| Crystal | Case | Theory | Remark | Result |
|---|---|---|---|---|
| glassy In$_{2}$O$_{3}$ | In atom (bonded to 5 O; 3.24 Å from the defect) at interstitial H (charge -1; as a hydroxyl; nearest metals In at 2.7 Å, In at 2.7 Å, In at 2.8 Å, In at 3.0 Å and In at 3.1 Å) | r2SCAN | such values missed their lab check, which had only other elements; a learned potential made the glass; it may ionize in a larger cell; metals trap two of the electrons, and in HSE06 such forms are almost never as stable as charge +1 | nuclear quadrupole interaction constant C_Q(¹¹⁵In) 237 MHz; asymmetry η$_{Q}$ of the quadrupole coupling tensor 0.45 |
| amorphous In-Ga-Zn oxide (In:Ga:Zn = 3:2:1) | In atom (neighbours O at 2.11, 2.15, 2.17, 2.23 and 2.25 Å; H at 1.93 Å; nearest metal In at 3.09 Å; 1.93 Å from the defect) at an O vacancy holding one H (charge +1; as H on metal; the missing O was bonded to 2 In and 2 Ga; nearest metals Ga at 2.1 Å, In at 2.2 Å, In at 2.2 Å, Ga at 2.4 Å and In at 3.5 Å) | r2SCAN | such values missed their lab check, which had only other elements; a learned potential made the glass | nuclear quadrupole interaction constant C_Q(¹¹⁵In) 79 MHz; asymmetry η$_{Q}$ of the quadrupole coupling tensor 0.85 |
| amorphous indium zinc oxide with an atomic In:Zn ratio of 5:1 | In atom (bonded to 5 O; 2.82 Å from the defect) at interstitial H (charge +1; as a hydroxyl; nearest metals In at 2.6 Å, In at 2.7 Å, In at 2.7 Å, In at 2.8 Å and In at 3.0 Å) | HSE06 on r2SCAN geometries | such values missed their lab check, which had only other elements; a learned potential made the glass | nuclear quadrupole interaction constant C_Q(¹¹⁵In) -198 MHz |
| a-In–Ga–Zn–O with cation ratio In:Ga:Zn = 4:1:1 | In atom (bonded to 5 O at 2.01 to 2.24 Å), pristine, quenched model 3 | r2SCAN with semicore states | such values missed their lab check, which had only other elements; a learned potential made the glass | nuclear quadrupole interaction constant C_Q(¹¹⁵In) -420 MHz |